DFT results

| Compound | Symmetry | System | Theory | Remark | Result |
|---|---|---|---|---|---|
| MgYPd2 intermetallic | P4/mmm | (110) facet, 7.1 Å thick film | DFT (LDA) | doubtful: it includes the strain energy of another functional's geometry | surface energy 1.3 J/m² |
| La2NiPtO6 (lanthanum nickel platinum oxide) | C2/m | Fe-for-Ni substitution, 1 out of 4 | hybrid DFT (HSE06) | not the ground state | calculated gap between filled and empty levels 1.897 eV; net spin moment of the cell 10 μB; largest spin moment on one atom 3.538 μB |